crystal & space group & case & experimental value & theory & remark & work function [eV] \\
\hline
MgScCu$_2$Ga$_2$ (11$\bar{2}$0) surface & No. 164 & film 8.5 angstroms in thickness & - & LDA & - & 4.37 \\
Ir$_2$ZnAl & - & (110) surface slab, thickness ≈ 13 Å & - & vdW-DF-C09 & - & 4.99 \\
Au$_8$Sb & - & (110) surface slab, thickness ~13 Å, Pd replacing the outermost Au atoms & - & HISS & - & 4.75 \\
Ti$_2$AlC (11$\bar{2}$0) surface & No. 160 & film 4.5 angstroms in thickness & - & HSE06 & - & 3.50 \\
Nb$_2$SC MAX phase (11$\bar{2}$0) surface & No. 194 & film 6.5 angstroms in thickness & - & r²SCAN & - & 4.10 \\
VNiGa (10$\bar{1}$0) surface & No. 194 & film 10.7 angstroms in thickness & - & HSE06 & - & 5.17 \\
BaMg$_5$Pt$_2$ (010) surface & No. 71 & film 12.2 angstroms in thickness & - & r2SCAN+SOC & - & 3.15 \\
Ag2Cu7Al3 & Imm2 & (010) surface, 5.5 Å film & - & r2SCAN+D3(BJ)-ATM & - & 4.44 \\
Ca$_2$AuGa (010) surface & No. 38 & film 4.1 angstroms in thickness & - & PBEsol & - & 2.45 \\
Zr$_3$S (100) surface & No. 82 & film 10.7 angstroms in thickness & - & PBEsol & - & 3.43 \\
Cu7Zn2 & P-62m & (10-10) surface, 12.0 Å film & - & r²SCAN & - & 4.73 \\
Si3C2Ge & Cm & (010) surface, 6.2 Å film & - & r²SCAN & - & 4.63 \\
MnSnSe$_4$ & No. 10 & ultrathin sheet, 3-layer & - & rVV10 & - & 5.67 \\
RuPtNi2Al2 & P4mm & (110) surface, 5.9 Å film & - & r²SCAN & - & 4.95 \\
ZrSnSe$_4$ & No. 31 & ultrathin sheet, 1L & - & rVV10 & - & 6.02 \\
HfZr$_2$Ti$_2$N$_5$ (110) surface & No. 107 & film 4.4 angstroms in thickness & - & r²SCAN & - & 2.56 \\
Ir$_3$RhAl$_4$ (100) surface & No. 139 & film 6.3 angstroms in thickness & - & r²SCAN & - & 5.01 \\
Mg3PtPd & Cmcm & (001) surface, 9.1 Å film & - & rev-vdW-DF2 & - & 4.33 \\
Co2Pt2NiAl & - & (010) film, about 7 Å thick (on the ordered crystal's own axes), with Fe for the outermost Al & - & HISS & - & 4.52 \\
SrCaAuAl & Amm2 & (010) surface, 4.4 Å film & - & HSE06 & - & 2.36 \\
La3Ta2N6 & I4/mmm & (101) surface, 11.9 Å film & - & r2SCAN+SOC & - & 2.44 \\
BaMn2Bi2 & I4/mmm & (101) surface, 12.9 Å film & - & HSE06 & not the ground state; doubtful & 4.10 \\
WTi2VC4 & - & (11-20) film, about 8 Å thick, with Hf for the outermost Ti & - & LDA & - & 3.87 \\
CuHfP$_2$ (100) surface & No. 129 & film 10.6 angstroms in thickness & - & N12 & - & 4.44 \\
YRu2CP & Cmcm & (100) surface, 3.7 Å film & - & HSE03 & - & 4.24 \\
SrNiCuSi (11$\bar{2}$0) surface & No. 160 & film 8.1 angstroms in thickness & - & r²SCAN & - & 3.36 \\
Ti$_4$SbN$_2$S (11$\bar{2}$0) surface & No. 187 & film 4.8 angstroms in thickness & - & BLYP & - & 3.25 \\
YRh$_2$Sn (100) surface & No. 139 & film 6.7 angstroms in thickness & - & HSE06 & - & 3.62 \\
Pt$_3$Ag$_2$ (110) surface & No. 139 & film 3.9 angstroms in thickness & - & r2SCAN+D3(BJ)+SOC & - & 5.18 \\
Sc$_5$Ru$_4$Pt (101) surface & No. 123 & film 12.5 angstroms in thickness & - & LDA & - & 3.24 \\
Fe2B & I4/mcm & (100) surface, 10.0 Å film & Fe2B (I4/mcm): work function = 3.3 eV & PBEsol & - & 3.75 \\
Mg$_5$MnPt$_6$ (001) surface & No. 71 & film 6.2 angstroms in thickness & - & r²SCAN & - & 4.23 \\